Computed values

| formula | space group | system | method | result |
|---|---|---|---|---|
| beta-HfB2O5 | - | at 300 K | DFT-r2SCAN | κL along a in a single 100 nm grain 6.2 W m⁻¹ K⁻¹; lattice thermal conductivity along the b axis within a single 100 nm grain 6.1 W m⁻¹ K⁻¹; lattice thermal conductivity along the c axis within a single 100 nm grain 6.0 W m⁻¹ K⁻¹ |
| CaNiPd3O8 | R-3m | - | r2SCAN+U and HSE06 | max. polar LO freq. 647 cm-1 |